Simulation summary

Task: estimate the r2SCAN+rVV10 result for bis(ethylcyclopentadienyl)ruthenium adsorbed on a full inhibitor layer of butanal (bound by butanal → C4H7O* + ½ H2; 3.8 per nm²) on clean (0001) surface of ruthenium (A = 1.57 nm² per cell) (remark: not checked against measurements).
Answer: molecular adsorption energy (negative if bound) -0.82 eV

Q: What does optB88-vdW//r2SCAN+rVV10 give for tetrakis(dimethylamido)titanium adsorbed on a full inhibitor layer of acetic acid (bound by AcOH + NH2* → C2H3O2* + NH3; 4.3 per nm²), less one molecule per cell, on amorphous Si3N4 with 4.3 NH2 and 4.3 NH per nm² (1.16 nm² cell) (remark: not checked against measurements; one patch of a glass that a learned potential made; the slab has a lower form)?
A: The molecular adsorption energy (negative if bound) is -1.08 eV.